First-principles data

Si: the Si(001) surface with 1 As, 2 B and 1 H added, structure 76010d; r²SCAN; energy relative to the starting structure: -0.23 eV
HfO2: polar orthorhombic HfO2 with 1 H added, in charge state +1, structure c37ad4; PBEsol; energy relative to the starting structure: -0.67 eV
Ru: the Ru(0001) surface with 3 C and 1 O added, structure 2056e9; PBEsol; energy relative to the starting structure: 0.52 eV
GaN: GaN with 1 F, 1 Mg and 2 H added, and 1 Ga and 1 N removed, in charge state +1, structure 1eb194; r²SCAN; energy relative to the starting structure: 0.29 eV
SiC: 4H-SiC with 3 C added, in charge state +1, structure 5bd7b3; PBEsol; energy relative to the starting structure: -0.45 eV
In2O3: In2O3 with 1 N, 2 O and 1 H added, structure 29b7a3; PBEsol; energy relative to the starting structure: -0.91 eV